Simulation summary

rhombohedral GaAlSb₂ [R3m, rhombohedral], (112̄0)-oriented surface, 13.0 Å film by DFT-PBE -> electron affinity 4.05 eV
MnS [R-3m], Bi substituting for Mn, 1 in 14 by DFT-PBE -> net spin moment of the cell 4 μB, largest spin moment on one atom 4.057 μB
orthorhombic HfZrS₃O [Amm2, orthorhombic] by DFT-PBE -> density of states within about 0.4 eV of the Fermi level 0.064 states/eV per atom
Si2GeSn [R3m], C substituting for Ge, 1 in 7 by DFT-PBEsol -> density of states within about 0.4 eV of the Fermi level 0.070 states/eV per atom
ZrSn2S6 [P-3m1], Ti substituting for Zr, 1 in 4 by PBE0 -> computed widest gap near the Fermi level 2.120 eV, computed gap between filled and empty levels 2.120 eV
tetragonal Zr₂HfGeO₈ [I4̄, tetragonal] by DFT-PBE -> volume 11.2 Å³ per atom
monoclinic TiNb₂Mo₄ [Cm, monoclinic], Sn incorporated on the Nb sublattice (14-fold site), 1 in 8 by DFT-PBEsol -> density of states within about 0.4 eV of the Fermi level 0.784 states/eV per atom
trigonal MgZn₃O₄ [P3m1, trigonal], (112̄0)-oriented surface, 8.2 Å film by DFT-PBE -> surface energy 0.99 J/m²
orthorhombic TiTaAl₄ [Amm2, orthorhombic], (010)-oriented surface, 3.9 Å film by DFT-PBE (remark: doubtful: it includes the strain energy of another functional's geometry) -> surface energy 1.78 J/m²
trigonal TiSiC₂ [P3m1, trigonal], N incorporated on the C sublattice (site 6 of 8), 1 in 24 by DFT-PBEsol -> lattice constant a 3.166 Å, lattice constant c 21.23 Å, mean distance from the doped site to its 4 nearest neighbours 1.964 Å, change in volume per atom -0.417 %
ε-FeSi [P2₁3, cubic], (001)-oriented surface, 8.8 Å film by DFT-PBEsol (remark: doubtful) -> work function 4.67 eV
tetragonal CdTeMoO₆ [P4̄2₁m, tetragonal], atomically thin sheet, 1 layer by r²SCAN+D3(BJ) -> cleavage energy 0.56 J/m²
Li3Ag [P63/mmc], (0001) surface, 11.6 Å film by WC -> surface energy 0.80 J/m²
orthorhombic Pb₃ZrTi₂O₉ [Pmm2, orthorhombic], Sb incorporated on the Pb sublattice (site 2 of 2), 1 in 6 by r²SCAN+rVV10 -> computed widest gap near the Fermi level 2.665 eV, computed gap between filled and empty levels 0.000 eV
orthorhombic Fe₃Co₂ [Fmmm, orthorhombic], (010)-oriented surface, 3.9 Å film by DFT-PBEsol (remark: doubtful) -> density of states within about 0.2 eV of the Fermi level 1.016 states/eV per atom
cubic GeO₂ [Pa3̄, cubic], neutral vacancy on the O sublattice, 24-atom cell, O-rich by DFT-PBE -> formation energy 3.80 eV
rhombohedral BN by r²SCAN+rVV10 -> hole mass (harmonic mean over directions) 0.926 m_e
ScInGa2O6 [P-3m1] by PBE+rVV10L -> electron effective mass 0.30 electron masses
hexagonal W₄MoN₅ [P6̄m2, hexagonal], neutral vacancy on the W sublattice (site 1 of 2), 40-atom cell by DFT-r2SCAN -> density of states within about 0.4 eV of the Fermi level 0.384 states/eV per atom
trigonal In₃GaAs₄ [P3m1, trigonal] by DFT-r2SCAN -> formation energy -0.37 eV per atom
face-centered cubic Cu, (311)-oriented surface, 4.3 Å film by DFT-PBE -> density of states within about 0.2 eV of the Fermi level 0.288 states/eV per atom
HgSbSe₃, atomically thin sheet by GLLB-SC -> hole mass (harmonic mean over directions) 0.412 m_e
monoclinic CdSiO₃ [C2/m, monoclinic], (100)-oriented surface, 6.7 Å film by DFT (LDA) (remark: doubtful: it includes the strain energy of another functional's geometry) -> surface energy 0.43 J/m²
Ru7Rh3 [P3m1], Fe substituting for Rh (site 2 of 3), 16.7% Fe by DFT-PBEsol (remark: doubtful) -> lattice constant c 21.21 Å, mean distance from the doped site to its 12 nearest neighbours 2.615 Å, change in volume per atom -0.910 %
β-SbO₂ [C2/c, monoclinic], (001)-oriented surface, 11.7 Å film by MACE-MPA-0 (machine-learned potential) -> surface energy 1.19 J/m²
tetragonal K₂TaSbO₆ [P4/mmm, tetragonal], N incorporated on the O sublattice (next to 2 Ta), 3.33% N by DFT-PBEsol -> computed widest gap near the Fermi level 0.226 eV, computed gap between filled and empty levels 0.226 eV
monoclinic NbSnS₃Se [Cm, monoclinic], As incorporated on the S sublattice (site 5 of 6), 1 in 18 by rVV10 -> substitution energy 1.88 eV
Ge3Sn [R3m] by DFT-PBE -> volume 27.0 Å³ per atom
tetragonal MoGeSi [I4mm, tetragonal] by DFT-PBEsol (remark: doubtful: it includes the strain energy of another functional's geometry) -> formation energy -0.39 eV per atom
beta-Mg3As2 [P-3m1] by DFT-PBEsol -> lattice constant a 4.261 Å, lattice constant c 6.681 Å; vs experiment: a = 4.26, c = 6.738 Å (hexagonal high-temperature modification)
Hg4TeS3 [P-43m] by DFT-PBEsol -> volume 27.7 Å³ per atom
trigonal Cd₂SeTe [P3m1, trigonal] by DFT-PBEsol -> computed smallest direct gap 0.176 eV